Computed values

tetragonal SrLi4Ge3 (space group P4/mmm), cell parameters taken from SrMg4Ge3 by MS-PBEl => electronic DOS in a window of about ±0.2 eV centered on the Fermi energy 0.490 states/eV per atom
tetragonal Mn2PbAl (space group P4/mmm) by PBEsol => density 8.723 g/cm^3, average nearest-neighbor distance 2.689 Å, a-axis lattice constant 2.955 Å, cell length c 7.501 Å, average distance from the Pb site to its 14 nearest neighbors 3.114 Å
orthorhombic Ag2HgGeS2Se2 (space group Fmm2) by mBEEF (remark: doubtful: it includes the strain energy of another functional's geometry) => formation energy -0.24 eV per atom
triclinic Ir2RhSe8 (space group P-1) by vdW-DF2 => electronic DOS in a window of about ±0.4 eV centered on the Fermi energy 0.396 states/eV per atom
rhombohedral CuInSi2O6 (space group R3) by evGW0@r2SCAN => theoretical min. direct gap 2.550 eV
trigonal Mg2SiSe4 (space group P-3m1) by PBEsol (remark: doubtful) => average ε_∞ 6.402, n_∞ (orientational average) 2.530
tetragonal Sc4Ru3Pd (space group I4/mmm) by r2SCAN => formation energy -0.72 eV per atom
RbBiCl6 (space group R-3m), on the lattice of CsBiCl6 by HSEsol => theoretical bandgap energy 1.82 eV